Q: What does r2SCAN+rVV10//rev-vdW-DF2 give for the reaction chd* → cyclo[CH2CHCHCHCHCH]* + H* on Rh(111) precovered with 6.0 Cl per nm² (1.01 nm² cell, chd: 1,3-cyclohexadiene) (remark: the same calculation in rev-vdW-DF2 missed its lab check on clean surfaces' barriers; the layer rearranges into a higher form than its reference, and a lower one may exist; any barrier to entering the layer is left out; the slab's lower magnetic state isn't used)?
A: The energy of the transition state relative to the gas-phase reactant is -1.32 eV.

Q: What does RPBE//rev-vdW-DF2 give for MoBr$_4$(ads) → MoBr$_3$(ads) + Br(ads) on Mo(110) at an O precoverage of 10.7 nm⁻² (surface cell area 1.12 nm²) (remark: the layer has a lower arrangement that the search missed; the layer rearranges into a higher form than its reference, and a lower one may exist)?
A: The energy of the transition state relative to the gas-phase reactant is -0.42 eV.

Q: What does rev-vdW-DF2 give for the reaction Ru(Me-amd)2(CO)2* → Ru(Me-amd)2(CO)* + CO* on Ru(0001) precovered with 4.4 C2H5 per nm² (1.59 nm² cell, Me-amd: N,N'-dimethylacetamidinate) (remark: this method missed its lab check on clean surfaces' barriers; the barrier may be too high, as the path starts above the reactants' lowest state; the layer rearranges into a higher form than its reference, and a lower one may exist; the search may have missed a lower arrangement of the layer)?
A: The energy of the transition state relative to the gas-phase reactant is -1.29 eV.